Computed values

Sr4Zn in I4/mmm; r2SCAN meta-GGA; volume: 44.7 Å³ per atom
MgRh3B in #221, neutral V_B center, cell size N_atoms = 35; r2SCAN meta-GGA; mean outward shift of the defect site's first shell of neighbours: -0.128 Å; largest shift of a host atom: 0.171 Å
orthorhombic CaGe2O5; r²SCAN+D3(BJ); formation energy: -2.34 eV per atom
CeAu4ZnGa in #119; DFT-LDA; density of states within about 0.4 eV of the Fermi level: 1.589 states/eV per atom; spin polarisation near the Fermi level: 34.21 %; largest spin moment on one atom: 0.448 μB
BaSiF6 in #166; PET-MAD-S 1.6 (machine-learned potential); formation energy: -3.86 eV per atom [experimental value: formation enthalpy = -2894 kJ/mol (298 K)]
Cu12Ga3Ge in Fmm2; r2SCAN meta-GGA; density of states within about 0.4 eV of the Fermi level: 0.288 states/eV per atom
theta-Al2O3, Ge_Al center (4-fold site), 1/24 substitution; PET-OMat-S (machine-learned potential); substitution energy: 3.91 eV
Rb2NiAs2 in #63, (1 0 0) facet, d_slab = 13.5 Å; PET-MAD-S 1.6 (machine-learned potential); surface energy: 0.33 J/m²
BaSbO2Cl in Cmcm, (100) surface, 11.6 Å film; DFT (PBEsol); ionization potential: 4.87 eV
Ba2Zr3O8 in #12, Lu_Zr center (site 1 of 2), 1/6 substitution; r²SCANh (remark: doubtful: the cell isn't fully relaxed); theoretical widest gap near the Fermi level: 4.610 eV; net spin moment of the cell: 1 μB; largest spin moment on one atom: 0.197 μB
TiWRu3Co3 in #115; r2SCAN meta-GGA; lattice constant a: 3.711 Å; lattice constant c: 7.389 Å; density: 11.61 g/cm³; mean distance to the nearest neighbour: 2.578 Å; mean distance from Co to its 12 nearest neighbours: 2.609 Å
Zr6MoAg in #12, (1 0 0) facet, d_slab = 7.0 Å; HSE06 hybrid DFT; work function: 3.85 eV